Simulation summary

We ran r2SCAN+U+rVV10 fit to orders, Monte Carlo on Mn₄AsCl₅ (C2/m) (transition: Néel) and found that its Néel point from a spin-model fit to magnetic orders is 89 K.
We ran HSE on PmO(NO₃) (Pmmn) (remark: 4f levels left out) and found that its calculated band gap E_g is 3.9 eV.
When Y₂Cu₂O₅ (Pna2₁) is calculated with r²SCAN, the net magnetization is 0.0 μB per atom.
When fcc iridium (Fm-3m) is calculated with r²SCAN, the formation energy is 0.0 eV per atom.
We ran HSE on Li₇Ag₅Se₆ (P1) and found that its calculated band gap E_g is 1.8 eV.
Experimentally, Hg3O2Cl2 (monoclinic, P21/c) has a density of 8.53 g/cm³ (black form). When Hg₃O₂Cl₂ (I2₁3) is calculated with r2SCAN+rVV10, the ρ is 7.35 g/cc, the energy relative to competing phases is 111 meV/atom and the E_coh per atom is 2.04 eV per atom.
When Ti₂Br (R-3m) is calculated with HSE06+D3, the volume is 18 A^3/atom.
When Sr2RhSbO6 (P21/c) is calculated with GGA-PBE, the formation energy is -1.9 eV per atom.